Calculated properties

Sn2GeS4 (No. 11) was studied in r2SCAN+rVV10, where its volume equals 24.6 Å³/atom.
LaCu2Zn2 (I4/mmm) was studied in r2SCAN, where its volume equals 18.1 Å³/atom.
Within r2SCAN, Ti6Sn2S (No. 189) is found to have a volume of 17.2 Å³/atom.
Within r2SCAN, LaSc2Se4 (No. 63) is found to have a volume of 24.3 Å³/atom.
Cu2AuF6 (P-1) was studied in r2SCAN, where its volume equals 13.5 Å³/atom.
Within r2SCAN, BaSrCaWO6 (F-43m) is found to have a volume of 14.5 Å³/atom.
HgAt3 (No. 5) was studied in r2SCAN+rVV10, where its volume equals 43.2 Å³/atom.
C8H5BrCl3N3 (P21/m) was studied in r2SCAN+rVV10, where its volume equals 13.3 Å³/atom.